When ruthenium silver phosphide (Ru2AgP3) (No. 11) (no spin) is calculated with r2SCAN+rVV10, the ρ is 7.54 g/cm3, the energy of cohesion is 5.02 eV per atom and the density of states at the Fermi energy is 0.233 per eV per atom.

When yttrium silicide (YSi5) (No. 166) is calculated with DFT (r2SCAN), the ρ is 3.14 g/cm3, the energy above the lowest-energy combination of other phases is 67 meV atom⁻¹, the energy of cohesion is 4.83 eV per atom and the density of states at the Fermi energy is 0.15 per eV per atom.

We ran DFT (r2SCAN) on radium bismuth oxide (Ra3Bi2O6) (No. 63) (no spin) and found that its ρ is 8.82 g/cm3 and its energy of cohesion is 4.45 eV per atom.

We ran r2SCAN+rVV10 on thorium arsenide (Th3As4) (No. 220) and found that its ρ is 9.47 g/cm3, its energy above the lowest-energy combination of other phases is -120 meV atom⁻¹ and its energy of cohesion is 6.04 eV per atom.

We ran DFT (r2SCAN) on yttrium indium nitride (Y2In3N5) (No. 156) and found that its ρ is 6.48 g/cm3 and its energy above the lowest-energy combination of other phases is 34 meV atom⁻¹.

We ran r2SCAN+rVV10 on Cu3Si2Bi3 (No. 1) and found that its ρ is 8.35 g/cm3, its energy above the lowest-energy combination of other phases is 77 meV atom⁻¹, its energy of cohesion is 3.67 eV per atom and its density of states at the Fermi energy is 0.20 per eV per atom.

When indium tantalum nitride (InTa3N6) (No. 162) is calculated with DFT (r2SCAN), the ρ is 9.11 g/cm3, the energy above the lowest-energy combination of other phases is 339 meV atom⁻¹ and the energy of cohesion is 6.20 eV per atom.

We ran DFT (r2SCAN) on niobium vanadium oxide (NbVO5) (No. 12) and found that its ρ is 4.53 g/cm3, its energy above the lowest-energy combination of other phases is 87 meV atom⁻¹ and its energy of cohesion is 6.25 eV per atom.

We ran r2SCAN+rVV10 on platinum titanium fluoride (PtTiF7) (No. 5) and found that its ρ is 5.19 g/cm3, its energy above the lowest-energy combination of other phases is 32 meV atom⁻¹ and its energy of cohesion is 4.52 eV per atom.

We ran r2SCAN+rVV10 on Ge3As2Se3 (P1) and found that its ρ is 4.87 g/cm3, its energy above the lowest-energy combination of other phases is 12 meV atom⁻¹ and its energy of cohesion is 3.50 eV per atom.

When gadolinium scandium oxide (GdSc3O6) (No. 11) is calculated with DFT (r2SCAN), the ρ is 5.53 g/cm3, the energy above the lowest-energy combination of other phases is 41 meV atom⁻¹ and the energy of cohesion is 7.10 eV per atom.

When MnCoAl2 (I4/mmm) is calculated with DFT (r2SCAN), the ρ is 5.56 g/cm3, the energy above the lowest-energy combination of other phases is 80 meV atom⁻¹, the energy of cohesion is 4.14 eV per atom and the density of states at the Fermi energy is 0.40 per eV per atom.